First-principles data

Q: What does LC-ωPBE-D3(BJ)/SMD//B3LYP-D4 give for the aqueous reaction Ti(OH)3-OSi(OH)3 + H3PO4 (Ti–O cleavage, Ti silicate cluster model) (3 further explicit waters, etchant at 1 mol/L, a path on which the metal first binds the new group) (remark: this method missed its lab check; includes the metal's uptake of water; the metal may hold too few waters; forms with a further bridge, which can be much lower, were left out)?
A: The reactant-complex free energy at 25 °C, referenced to the free reactants is -15.4 kJ mol⁻¹, the G_rel of the 1st intermediate (intact bond, new metal-bound group other than H2O, T = 25 °C, referenced to separated reactants) is -35.9 kJ mol⁻¹, the free energy of the second transition state (formation of the Ti–O bond) relative to the isolated reactants at 25 °C is -4.0 kJ mol⁻¹, the Gibbs free energy of the second intermediate (bond intact, new non-water ligand on the metal) relative to the separated reactants at 25 °C is -36.2 kJ mol⁻¹ and the free energy of the third activated complex (H transfer) relative to the sum of the individual reactant free energies at 25 °C is -10.3 kJ mol⁻¹.

Q: What does GGA-PBEsol give for diffusion of S along the Σ9 (221)[1-10] symmetric tilt grain boundary of fcc Ir (remark: the same calculation in r2SCAN missed its lab check)?
A: The energy change on segregation from the lowest-energy site in bulk Ir (negative if energetically favourable) is -1.48 eV.

Task: estimate the r²SCAN+rVV10//rev-vdW-DF2 result for the reaction TiI4* + SiI3* → TiI3* + SiI4* on Si-terminated C49-TiSi2(021) (axes a < c < b) (remark: this method puts whole depositions too far uphill; the surface itself rearranges; an adsorbate has partly split).
Answer: reaction energy for separately adsorbed reactants and products 1.36 eV

Q: What does r²SCAN+rVV10 give for the band of the C-C stretch of CH3 bonded to C (the 3rd highest in wavenumber of 4 such; one mode per cell) at the reacting site after the step SiH3(NiPr2) → SiH3* + NiPr2* on bare ruthenium (0001) substrate (1.0 nm² cell) (remark: not checked against measurements; the product may have lower forms)?
A: The absolute IR intensity A per cell (E-field perpendicular to the surface) is 0.0 km/mol.

Task: estimate the HSE result for C_O in o-hafnium dioxide (Pca2_1, No. 29) (on the O site with 4 Hf neighbours at a mean 2.18 Å, net spin 1 μB at charge -1 and 0 μB at charge -2).
Answer: total mass-weighted distortion ΔQ (-1/-2) 3.02 amu^½ Å and ΔR_max between charge states -1 and -2 0.11 angstrom

Task: estimate the LAK result for La_Al in the TiN(001)/a-Al2O3/TiN(001) stack with 5.2 excess O per nm² (6.3 Å from the electrode's outer plane at interface 1, in the amorphous Al2O3, at a site bonded to 6 O, 8.6×10¹³ per cm²) (remark: one site in one model; includes a wider rearrangement of the stack; not checked against measurements).
Answer: formation energy at the electrode's Fermi level (against double hcp La and fcc Al) 2.00 eV

Q: What does PBEsol ΔSCF on HSE06 geometries give for an O atom (bonded to 3 Hf at 2.00 to 2.17 Å; 3.5 Å from the defect's centre; 2.9 Å into the amorphous HfO2 from the interface) at an O vacancy with added H (charge +3; 0.5 Å into the amorphous HfO2 from the interface) in a stack of HfO2-covered Si(001) (remark: atoms' shifts narrowly missed their lab check; one small model of the interface; includes a wider rearrangement of the stack; atoms move off their sites; the passivant doesn't stay bonded at the defect)?
A: The ΔBE(O 1s) vs. the interior mean of defect-free amorphous HfO2 is 0.31 eV, the initial-state contribution to the O 1s core-level shift relative to the mean line position inside defect-free amorphous HfO2 is 0.41 eV and the O 1s final-state shift, referenced to the mean peak position in the interior of the pristine amorphous HfO2 is -0.10 eV.

Q: What does rev-vdW-DF2 give for atomic H adsorbed on Si-terminated Mo3Si(110) precovered with 3.7 PF3 per nm² (1.35 nm² cell)?
A: The adsorbate net charge from Bader charge analysis is -0.28 e, the change in work function due to adsorption is 0.03 eV and the ω_max of the adsorbate (harmonic) is 1791 1/cm.

Task: estimate the GGA-PBEsol result for Ca/Ti co-substituted Al0.75Sc0.25N in the layered hexagonal phase, kept flat, with cation-site fractions of 8.33% and 8.33%, respectively (stress-free, one quasi-random Al28Sc12Ti4Ca4N48 cell) (remark: not checked against measurements).
Answer: relative energy (wurtzite phase = 0) 46.5 meV per formula unit

Q: What does HSE give for H interstitial near the 4H-SiC(11-20)/nitrided SiO2 interface (0.2 Å into the 4H-SiC from interface 1, bonded to 1 N at charge +1, bonded to 1 Si at charge -1) (remark: one site in one model)?
A: The net spin polarization N↑ − N↓ in charge state 0 is 1 μB, the intrinsic atomic orbital (IAO) partial charge of H in charge state 0 is 0.00 e and the Hirshfeld spin population of the most spin-polarized atom, H, charge state 0 is 0.43 μB.

Task: estimate the r²SCAN+rVV10 result for the band of the Si-O stretch of OH bonded to Si (mixed with the bend of OH bonded to Si; Si-O stretch of O bonded to Hf and Si; the higher in wavenumber of 2 such; 2 modes per cell) at the reacting site before the step O-H* + (O)2Hf(C5H5)(NMe2)* → (O)3Hf(C5H5)* + HNMe2 (earlier: HfCp(NMe2)3 binds at O-H and loses NMe2 as HNMe2, then the grafted group loses NMe2 as HNMe2 to another O-H) on amorphous SiO2 slab bearing 4.1 OH per square nanometer of surface (1.5 nm² cell) (remark: such values missed their lab check in r2SCAN+rVV10; one small patch, and a learned potential made the glass).
Answer: intensity-weighted band centre (harmonic) 982 1/cm

Task: estimate the r²SCAN+rVV10 result for interstitial Ni in 2H-MoTe2 (P63/mmc) (remark: a lower state may be missing).
Answer: number of unpaired electrons (q = +1) 1, number of unpaired electrons (q = 0) 0.0 and local magnetic moment on the Ni atom in charge state +1, within its PAW sphere 0.30 μB

Q: What does HSE give for Au on Al's site in Ga7AlAs8 (F-43m) (an ordered alloy) (remark: a further charge may be stable)?
A: The most positive thermodynamically stable charge state is 0.00 e and the lower limit of the stable charge states is -2 e.

Task: estimate the DD-r²SCAN result for the V_La–N_O center in rhombohedral lanthanum aluminum oxide (in its lowest form at each charge) (remark: its two charges lie on unlike sites or axes; not checked against measurements).
Answer: (2+/+) defect level above the top of the valence band 1.61 eV

Task: estimate the PBEsol on r²SCAN+rVV10 geometries result for an MFM capacitor at 0 V (ferroelectric: Pca21 Hf0.5Zr0.5O2 (111), both electrodes: Pt (111)) (6 cation planes thick, ordered alloy, fcc Pt strained to fit the film, abrupt single-domain model, polarization counted from cubic fluorite, with 1/2 O removed and 1/2 N added for each outermost cation at its top interface, at the top electrode) (remark: the same calculation in r2SCAN+rVV10 missed its lab check; an electrode reconstructed; includes any change in the interface's bonding).
Answer: ΔΦB for electrons (P away from electrode − P toward electrode) -0.12 eV

Task: estimate the HSE result for an O atom (bonded to 4 Al at 1.94 to 2.17 Å; 2.7 Å from the defect's centre; 2.0 Å into the amorphous Al2O3 from the interface) at an O vacancy (charge +2; 1.9 Å into the amorphous Al2O3 from the interface) in a stack of a-Al2O3/a-InGa3Zn2O8 stack (remark: one small model of the interface).
Answer: oxygen partial atomic charge (IAO scheme, ground state) -0.86 e

Task: estimate the r²SCAN on r²SCAN+rVV10 geometries result for a surface Co atom (bonded to 9 Co, and to Ru of the adsorbate; level with the adsorbate-free surface's top heavy atom; one of 3 alike) beside intact adsorbed RuCp2 on bare Co(0001) slab (coverage 1.19 per nm²) (remark: partly dissociated, with a bond stretched by over 18%; at best metastable, as a reacted form is lower).
Answer: Bader charge on Co in the ground state 0.00 e, Co Bader charge (core-hole state, incl. hole charge) -0.11 e, local spin moment ms(Co) in the ground state 1.81 μB, local spin moment ms(Co) with the core hole present 0.45 μB and spread of the Co 2p3/2 initial-state shifts across like atoms (highest minus lowest) 0.19 eV

Q: What does r²SCAN give for Nb at the Σ3 (112)[1-10] symmetric tilt grain boundary in fcc Cu (substituting for Cu on the boundary plane, one solute atom per 0.63 nm²) (remark: this method missed its lab check)?
A: The segregation energy ΔE_seg from a bulk Cu substitutional site (negative if bound) is -0.09 eV.

Q: What does HSE give for Tc_Al in AlN (aluminium nitride) (charge -2, spin 2, about Cs symmetry, nucleus: Tc with 4 N at 2.13 to 2.28 Å, part of the defect and with the most spin)?
A: The atomic spin population (Voronoi partitioning) is 2.931 electrons, the atomic s spin population ρs (PAW sphere) is 0.019 electrons, the local p-channel spin population (PAW-sphere projection) is 0.055 electrons, the d-projected spin magnetization within the atom's PAW sphere is 2.352 electrons and the Nf↑ − Nf↓ in the atom's PAW sphere is 0.001 electrons.

Task: estimate the r²SCAN result for substitutional Sn on the Si sublattice at the (211) twin boundary in C11b WSi2 (one solute atom per 0.85 nm²) (remark: not checked against measurements).
Answer: ΔW_sep per solute atom (Rice-Wang), solute at the most stable site of either fracture surface, negative for embrittlement -1.27 eV, change in ideal work of separation per area, solute in its most stable free-surface site on either side -0.24 J/m^2 and solute segregation energy to the free surface of WSi2, substitutional bulk reference, most favourable site on either fracture surface (negative favours segregation) -2.42 eV

Task: estimate the DD-r²SCAN result for the Sc_Zr–Nb_Zr center in monoclinic zirconium oxide (in its lowest form at each charge) (remark: not checked against measurements).
Answer: lowest principal value of the force dipole tensor at defect charge q = 0 (positive when it dilates the crystal) -8.6 eV, second-largest principal component of the elastic dipole tensor for charge state 0 (positive if the defect expands the lattice) -6.0 eV and largest principal value of the elastic dipole tensor in charge state 0 (positive for lattice expansion) -4.4 eV

Task: estimate the ωB97X-D3(BJ) result for the activated complex in the gas-phase protolytic reaction between SiF3OCH3 and CH3OH that yields SiF2(OCH3)2 and HF (singlet path).
Answer: distance between the Si and F atoms of the bond being broken 2.00 angstrom, Mayer bond order of the breaking Si–F bond 0.53, distance between the H and O atoms of the bond being broken 1.15 angstrom, Mayer bond order of the breaking H–O bond 0.53, length of the forming Si–O bond 1.75 angstrom and Mayer bond order between the bond-forming Si and O atoms 0.84

Task: estimate the PBEsol on r²SCAN geometries result for an extra Mg atom in amorphous Cu50Zr50 (relaxed from the largest voids, mean over sites) (remark: not checked against measurements; a learned potential made the glass).
Answer: E_sol vs. bulk Mg 0.86 eV and E_sol at the TS of the minimum-barrier hop (vs. bulk Mg) 1.53 eV

Task: estimate the HSE06-D3(BJ)//r²SCAN+rVV10 result for the etch step (*Ge)3GeH + Br(g) → (*Ge)3Ge• + HBr(g) (Br• taking H) on Ge(111) surface with each topmost Ge atom bonded to one H atom (1.25 nm² cell) (remark: not checked against measurements; without the halogen atom's spin-orbit coupling).
Answer: reaction energy ΔEr (free reactants → free products) -0.80 eV and energy change on forming the adsorbed products from the separated reactants -1.11 eV

Q: What does r²SCAN-D4//ωB97X-D3(BJ) give for the pre-reaction complex of the gas-phase ligand exchange GeCl2(CH3)2 + Al(CH3)3 → GeCl(CH3)3 + Al(CH3)2Cl (singlet) (remark: not checked against measurements)?
A: The ΔH_298 with respect to the isolated reactants is -36.3 kJ mol⁻¹.

Q: What does LAK on r²SCAN geometries give for a Ga atom (bonded to 4 O; 4.00 Å from the defect) at interstitial H (charge -1; as a hydroxyl; nearest metals Ga at 2.3 Å, Ga at 2.4 Å, In at 2.5 Å, Ga at 2.6 Å and In at 2.9 Å) in a-InGaZnO (In:Ga:Zn = 1:2:1) (remark: such values missed their lab check; a learned potential made the glass; metals trap two of the electrons, and in HSE06 such forms are almost never as stable as charge +1; includes a lasting rearrangement of the glass)?
A: The C_Q (e²qQ/h) of ⁷¹Ga is 12.9 MHz.

Task: estimate the HSE06 ΔSCF on r²SCAN geometries result for Cl on C's site next to P on Si's site in 4H-SiC (P63mc) (4H polytype, charge +2, on the C site with 4 Si at 1.89 Å and the Si site with 4 C at 1.89 to 1.90 Å, atom: C with 1 P at 1.80 Å and 3 Si at 1.91 to 1.92 Å, 1.8 Å from the defect) (remark: such values missed their lab check).
Answer: C 1s binding energy shift with respect to the corresponding site in the pristine bulk 1.36 eV and C 1s core-level binding energy shift relative to the average over C sites in the perfect crystal 1.34 eV

Task: estimate the r²SCAN result for arsenic substituted on a Si site at the CSL interface between C54-type TiSi2(001) and N-terminated wurtzite AlN(000-1) (one solute atom per 0.79 nm², matched at 4:9 surface cells, rotated by 0.1°, AlN strained by 2.5% and 1.9%, with a the shortest axis and c the longest) (remark: not checked against measurements; an idealized interface, with no sites tried inside the AlN; the conductor would break within itself first; the fracture surfaces are metastable).
Answer: free-surface segregation energy from a substitutional site in bulk TiSi2 (negative if bound), solute on the TiSi2 fracture surface -1.35 eV

Task: estimate the TASK result for an interstitial C atom near the interface of a Si4O5N2 layer on Si(001) (0.7 Å into the Si from interface 2, bonded to 1 H + 3 Si at charge +2, bonded to 3 Si at charge -2) (remark: one site in one model; includes a wider rearrangement of the stack; its rebonding leaves an atom further out short of a bond; the defect moves or rebonds away from this site; the same calculation in HSE06 missed its lab check).
Answer: effective U for charge state 0 1.59 eV

Task: estimate the HSE result for polar orthorhombic (Pca21) Hf0.75Zr0.25O2 with Ti on 3.12% of the cation sites (stress-free, one quasi-random Hf23Zr8TiO64 cell) (remark: not checked against measurements).
Answer: orientationally averaged ε∞ 4.53

Task: estimate the r²SCAN result for N_O in anatase titania (I4_1/amd, No. 141) (net spin 2 μB at charge +3 and 1 μB at charge +2, in a metastable form at charge +3) (remark: one charge is never the lowest (negative U); a lower electronic state was found; one vibration describes it poorly; from an extrapolated curve; such values missed their lab check).
Answer: mean number of phonons emitted (Huang–Rhys factor) on relaxing in charge state +3 from the charge +2 geometry 44

Task: estimate the r²SCAN result for an ordered alloy with O substituting for 1 of 8 N atoms in TiN (titanium mononitride) (Fm-3m, No. 225) (neutral Ti8N7O cell of symmetry Fm-3m, in tension along [100], other stresses relaxed).
Answer: relative change in volume ΔV/V0 under 12.5% tensile strain 8.1 %, relative change in volume ΔV/V0 under 15% tensile strain 9.6 % and relative change in volume ΔV/V0 under 17.5% tensile strain 11.1 %